compound	space group	method	G-modulus [GPa]	tensile modulus [GPa]
Tc12Fe17	I-43m	r2SCAN	69	186
spinel Cr2CdO4	Fd-3m	r2SCAN	56	152
orthorhombic AuTe2I	Pmma	r2SCAN+rVV10	15	40
CaLaMnTaO6	Pc	r2SCAN	65	171